First-principles data

Formula; Symmetry; System; Theory; Remark; Cell volume per atom [A^3/atom]
cubic MnAl; Pm3̄m; uniaxial strain ε = +0.75% along [111]; PBEsol; -; 12.4
tetragonal NaBiPb₂O₆; P4mm; -; PBEsol; -; 15.8
SiGe; P63mc; -; MACE-MPA-0 (machine-learned potential); -; 21.8
hexagonal Ni₃Au; P6₃/mmc; -; HSE06; doubtful; 13.4
tetragonal Y₂Pt₅Si₂; P4/mmm; -; PBEsol; -; 16.8
CsMg2Cd2As3; P-4m2; -; WC; -; 26.6
rhombohedral Rb₂K₂ZnP₂; R3̄m; uniaxial strain ε = +1.2% along [11̄00]; HSE06; -; 37.0
rhombohedral YNi₄Ga₂Al; R3̄m; -; PBEsol; -; 14.0